compound  symmetry  system  method  remark  result
unimolecular decomposition of isolated Ru(OAc)⁻ to OAc⁻ and atomic Ru  -  -  ωB97M-V//ωB97X-D3(BJ)  not checked against measurements; an atom's spin-orbit lowering may be too small  ΔE_diss(0 K) 1.54 eV
chemisorbed H atom on cyclopentadienyl-modified Rh(211) (2.2 ligands/nm²)  -  1.78 nm² cell  rev-vdW-DF2  -  net Bader charge of the adsorbate -0.14 e; adsorption-induced work function change 0.00 eV; highest harmonic vibrational frequency of the adsorbate 1278 cm^-1
amorphous mixed oxide of indium, gallium and zinc in the atomic proportions 1:1:2  -  Zn atom (neighbours O at 1.89, 1.90 and 2.06 Å; H at 1.71 Å; nearest metal Zn at 3.08 Å; 1.71 Å from the defect) at an O vacancy holding one H (charge +1; as H on metal; the missing O was bonded to 2 In and 2 Zn; nearest metals Zn at 1.8 Å, In at 2.1 Å, In at 2.3 Å, Zn at 2.5 Å and In at 3.1 Å)  LAK ΔSCF on r²SCAN geometries  not checked against measurements; a learned potential made the glass; without the cell's charged background, about 0.2 eV higher per unit of positive charge  Zn 2p core-level binding energy shift relative to the Zn average in the defect-free film 0.28 eV
SiGe (F-43m) with Al on 3.12% of the Si sites (7.3×10²⁰ cm⁻³)  -  ordered alloy, periodic array of neutral dopants, at the undoped r2SCAN lattice  r2SCAN  the same calculation in HSE06 missed its lab check  spin-orbit correction to the optical mass of the rigid-band host at equal hole concentration 8 %
amorphous InGaZnO4 of low density (5.53 g/cm³)  -  Ga atom (bonded to 4 O at 1.83 to 1.90 Å) (the 2nd highest in coupling of 4 such), defect-free, quenched sample 2  HSE06 on r²SCAN geometries  such values missed their lab check; a learned potential made the glass  ⁷¹Ga NMR quadrupolar coupling parameter C_Q 20.6 MHz
wurtzite AlN co-doped with Zn (25% of cation sites) and Hf (25% of cation sites)  -  stress-free, one quasi-random Al24Zn12Hf12N48 cell  r2SCAN  the same calculation in r2SCAN+rVV10 missed its lab check  thickness-extensional coupling factor squared, k_t² 20.8 %
rutile TiO2 with 1 Mg for Ti and 1 O vacancy in 8 formula units  -  lowest arrangement found, (110) film at +2% biaxial strain, space group P1  r²SCAN+rVV10  not checked against measurements; for one orientation of the dopants  effective coordination number of Ti 5.2; largest titanium shift from the ideal position 0.40 angstrom; largest oxygen shift from the ideal position 0.21 angstrom
(20-23) Ru surface  P63/mmc  unreconstructed, terrace ending in a close pair of planes, vicinal to (10-11), lowest-energy edge termination in PBEsol, whose least coordinated atom is Ru with 7 neighbours  LDA on rescaled PBEsol geometries  not checked against measurements  specific surface energy 3.69 J/m2